SnGeSi2O8 (C2, No. 5), +1.6% axial strain in the [100] direction by PBE+D3(BJ) -> theoretical minimum direct energy gap 2.865 eV
Ga2InSc2N5 (R-3m, No. 166), under biaxial strain of +2.25% in the (0001) plane by GGA-PBEsol -> theoretical minimum direct energy gap 1.414 eV
Pb2TaCGe2 (P3m1, No. 156) by GGA-PBEsol -> ΔEf 0.73 eV per atom
Y2CH2 (I-4m2, No. 119) by GGA-PBEsol -> CBM effective mass 1.59 m_e
MgPbSe2 (R-3m) by GGA-PBE -> volume per atom 25.3 Å³ per atom
Ga3B2N5 (I-4m2, No. 119) by PET-OMat-S (machine-learned potential) -> bulk elastic modulus 225 GPa
WNi6Ba4O16 (I-4m2, No. 119) by PBE+U -> volume per atom 18.2 Å³ per atom
ZnGeO2 (Cmc21, No. 36), under 3 GPa by HSE06@PBE -> theoretical minimum direct energy gap 3.120 eV